{"compound": "VNbS4", "space_group": "No. 6", "system": "nanosheet, 2-layer-thick film", "method": "LDA", "net magnetic moment μ [μ_B/atom]": 0.1}